| Compound | Space group | Theory | Mean electronic relative permittivity | Long-wavelength refractive index (mean over directions) |
|---|---|---|---|---|
| Mg4Zn2S4TeSe | Cm | r2SCAN+D4 | 4.665 | 2.160 |